Calculated properties

According to PBEsol, a neutral germanium vacancy (VGe) in Ge (32-atom cell, chemical potentials of the pure elements) (remark: doubtful) has a formation enthalpy of 2.64 eV. As measured, Ge (diamond cubic, Fd-3m) has a vacancy formation energy of 2 eV (approximate, charged vacancies, quenching).